Simulation summary

* Ge3Si8C [Cm], -1.5% uniaxial strain along [100]: r²SCAN cell volume per atom 19.7 Å^3/atom
* tetragonal lead titanate [P4mm]: r²SCAN (remark: doubtful) electron effective mass 0.94 mₑ
* BiCoTi [F-43m], on the lattice of ZrCoBi: WC magnetic moment per atom 0.00 μ_B/atom
* BiCuCl4 [C2/m]: PBE+D3(BJ) mean distance between the bismuth site and the 6 closest atoms 2.731 angstrom
* gamma-CuTi [P4/nmm]: PBE density of states within about 0.2 eV of the Fermi energy 0.594 states/eV per atom, mean Fermi speed 3.779 10⁵ m/s
* Co2PtGe6 [Immm]: PBE computed energy band gap 0.00 eV
* scandium aluminate [R32], at 2 GPa: PBEsol (remark: doubtful) directionally averaged hole effective mass (harmonic mean) 1.742 mₑ
* MoGeSi [I4mm], +2.4% biaxial strain in the (001) plane, other dimensions held: RPBE (remark: doubtful: the average over energy may be far from the value at the Fermi level itself, and can even change the other way) density of states within about 0.2 eV of the Fermi energy 0.148 states/eV per atom